ZrTaSnS6 (space group Cm) (biaxially strained by -0.5% in the (001) plane) was studied in HSE06+D3(BJ), where its computed band gap equals 0.00 eV.
Within HSE06, Zn2SnGeAsSb3 (space group P1) (at 1 GPa) (remark: doubtful) is found to have a computed band gap of 0.52 eV.